{"formula": "monoclinic Co8K14O23", "sg": "Cm", "xc": "r²SCAN+U", "magnetic moment per atom [Bohr magnetons per atom]": 0.00}
{"formula": "cubic Be2V", "sg": "Fd-3m", "xc": "r²SCAN", "magnetic moment per atom [Bohr magnetons per atom]": 0.00}
{"formula": "orthorhombic niobium dioxide chloride (NbO2Cl)", "sg": "Cmcm", "xc": "r²SCAN+rVV10", "magnetic moment per atom [Bohr magnetons per atom]": 0.00}
{"formula": "orthorhombic GaAsTe", "sg": "Pmc2_1", "xc": "rev-vdW-DF2", "magnetic moment per atom [Bohr magnetons per atom]": 0.00}